Hole-type charge carriers in ZnIn4P4S [R3m, #160] was studied in HSE06 + SOC, where its thermoelectric power (TEP) at 900 K with doping of 1e+18 per cubic centimetre equals 617 μV K⁻¹, its thermoelectric power (TEP) at 900 K with doping of 1e+19 per cubic centimetre equals 420 μV K⁻¹, its thermoelectric power (TEP) at 900 K with doping of 1e+20 per cubic centimetre equals 228 μV K⁻¹ and its thermoelectric power (TEP) at 900 K with doping of 1e+21 per cubic centimetre equals 82 μV K⁻¹. Hole-type charge carriers in CuTaO3 [Pnma, #62] was studied in HSE06 + SOC (remark: The holes are so heavy that they may hop rather than move in bands, which the calculation assumes), where its thermoelectric power (TEP) at 900 K with doping of 1e+18 per cubic centimetre equals 878 μV K⁻¹, its thermoelectric power (TEP) at 900 K with doping of 1e+19 per cubic centimetre equals 680 μV K⁻¹, its thermoelectric power (TEP) at 900 K with doping of 1e+20 per cubic centimetre equals 482 μV K⁻¹ and its thermoelectric power (TEP) at 900 K with doping of 1e+21 per cubic centimetre equals 283 μV K⁻¹.